Computed values

Within r2SCAN meta-GGA, an O atom (bonded to 2 In, 1 Ga and 1 Zn; 3.47 Å from the defect) at an O vacancy holding one H (charge +1; as H on metal; the missing O was bonded to 2 In and 2 Ga; nearest metals Ga at 1.9 Å, In at 2.2 Å, Ga at 2.6 Å, In at 2.8 Å and In at 3.5 Å) in InGaZnO4 quenched into the amorphous state at 270 K ps⁻¹ (remark: such values missed their lab check; a learned potential made the glass) is found to have a quadrupole coupling C_Q of ¹⁷O of -2.74 MHz and a field-gradient asymmetry η of 0.70.